According to DFT-PBEsol, BaNCSCl in P21/m (+3% uniaxial strain along [010], other dimensions held) has an energy relative to the unstrained cell of 3.232 meV/atom and a uniaxial stress, positive in tension of 1.520 GPa.

At the rev-vdW-DF2 level, CGeSn2 in P-4m2, no. 115 (remark: without LO-TO splitting) shows a top optical phonon of 463 cm-1.

According to GFN1-xTB (tight binding), CoNiSi4 in P4/mmm, no. 123 (uniaxial [100] strain of -2.4%) has an energy relative to the unstrained cell of 1.620 meV/atom and a uniaxial stress, positive in tension of -1.981 GPa.

At the PET-OMAD-S (machine-learned potential) level, ordered Hf0.5Zr0.5WMo in Imm2, no. 44 (under 6 GPa) shows a volume of 17.3 Å³/atom.